Task: estimate the r2SCAN result for the neutral Ti vacancy in titanium niobium silicide Ti2NbSi (Cmcm, orthorhombic).
Answer: total magnetic moment difference (cell with one vacancy minus perfect cell) 0.00 μB

Task: estimate the r2SCAN result for Hf5ZrC6 (C2/m).
Answer: formation energy -1.07 eV atom⁻¹

Task: estimate the r2SCAN result for Pt2Bi3Sb (P21).
Answer: magnetization M 0.00 μB per atom

Task: estimate the r2SCAN result for the (013) surface of TaCoSi (Pnma) (no spin).
Answer: work function φ 4.48 eV

Q: What does r2SCAN give for the lithium silver fluoride Li2AgF4 (P21/c, monoclinic)?
A: The cell volume per atom is 10.7 A^3/atom.

Task: estimate the r2SCAN result for phosphorus dissolved at low concentration in titanium tantalum carbide TiTaC2 (R-3m, rhombohedral).
Answer: enthalpy of solution of P substituting for C 0.84 eV, solution energy of P on the C site at saturation 2.25 eV and ΔV per P-for-C substitution 9.7 Å³

Task: estimate the r2SCAN result for Ba2Ni6As5 (I4/mmm).
Answer: formation energy -0.62 eV atom⁻¹

Q: What does r2SCAN give for the lithium copper oxide Li3CuO2 (Ibam, orthorhombic)?
A: The magnetization M is 0.00 μB per atom.